Calculations on ZrCoBC in P4/nmm with SevenNet-0 (machine-learned potential) yield a heat of formation of -0.64 eV per atom. Calculations on substitutional vanadium on the Ta site in TaNb$_2$Rh$_3$ in P4/mmm (site fraction 1/4) with r2SCAN meta-GGA yield a unit-cell edge length a of 2.846 Å, a c-axis lattice parameter of 11.45 Å, a ⟨d⟩ from the doped site to its 12 NNs of 2.752 Å and a lattice volume change on a per-atom basis of -1.101 %. With r2SCAN+SOC, we obtain for the (101) surface of CaIr2Zn4 in I4/mmm (8.2 Å film) a work function of 4.75 eV. With HSE06 hybrid DFT, we obtain for substitutional Pt on the Ir site (PtIr) in Hf$_3$Ir$_2$CuAl$_3$ in P31m (site fraction 1/6) (remark: doubtful: it includes the strain energy of another functional's geometry) an energy of substitution of -0.15 eV. With HSE06 hybrid DFT, we obtain for the neutral H vacancy (VH) in Cs$_3$H$_2$Br in P$\bar{3}$m1 (24 atoms per supercell) a calculated widest gap in the density of states around E$_F$ of 2.582 eV, a calculated ε(lowest unoccupied) − ε(highest occupied) of 0.862 eV, a net spin magnetic moment per cell of 1 Bohr magnetons and a maximum spin magnetic moment on a single atom of 0.017 Bohr magnetons. Calculations on substitutional Au on the Pt site (AuPt) in Nb$_6$PtAg in Pm$\bar{3}$ (site fraction 1/4) with r2SCAN meta-GGA yield a D(E) averaged from about 0.4 eV below to about 0.4 eV above E$_F$ of 1.043 states/eV per atom. Calculations on a (010)-oriented surface of Ca$_2$GaAl$_2$ in C2/m (4.5 Å thick film) with r2SCAN meta-GGA yield a D(E) averaged from about 0.2 eV below to about 0.2 eV above E$_F$ of 0.514 states/eV per atom. Calculations on substitutional Nb on the Ta site (NbTa) (next to 3 Mo and 11 Ta) in Ta$_6$Mo in R$\bar{3}$m (site fraction 1/24) with HSE06 hybrid DFT yield a D(E) averaged from about 0.4 eV below to about 0.4 eV above E$_F$ of 0.915 states/eV per atom. Calculations on a two-dimensional (2D) nanosheet of PtPd$_2$Te$_3$Se$_3$ with DFT-LDA yield a calculated widest gap in the density of states around E$_F$ of 0.612 eV and a calculated ε(lowest unoccupied) − ε(highest occupied) of 0.612 eV. With HSEsol, we obtain for a (001)-oriented surface of Hf$_2$CrN$_3$ in I4/mmm (19.7 Å thick film) (remark: doubtful: this k-mesh is coarse for a metal) a work function of 1.71 eV. Calculations on a two-dimensional (2D) nanosheet of Ag$_2$WSe$_4$ in I$\bar{4}$2m (2-layer) with HSE06 hybrid DFT yield an IP of 5.64 eV. With PBEsol+DMFT, we obtain for NbMo2Se6 in Cm a largest persistent d-electron local moment in the paramagnet of 0.161 Bohr magnetons, an instantaneous d-shell moment (maximum over sites) of 1.772 Bohr magnetons and a QP mass enhancement of 1.105. With rMS-RPBEl, we obtain for Ti4MnBi2 in I4/mcm (remark: doubtful: it includes the strain energy of another functional's geometry) a heat of formation of -0.29 eV per atom. With DFT-LDA, we obtain for the neutral S vacancy (VS) (site 2 of 2) in Y$_8$CSe$_3$S$_4$ in R$\bar{3}$m (32 atoms per supercell) a D(E) averaged from about 0.4 eV below to about 0.4 eV above E$_F$ of 0.386 states/eV per atom. With HSE06 hybrid DFT, we obtain for a (110)-oriented surface of Ti$_2$CoZn in P4/mmm (4.2 Å thick film) (remark: doubtful: it includes the strain energy of another functional's geometry) a γ$_{surf}$ of 1.80 J/m2. Calculations on a (010)-oriented surface of Y$_2$CuAl$_3$ in Cm (4.4 Å thick film) with DFT (PBEsol) yield a calculated band gap E$_g$ of 0.00 eV.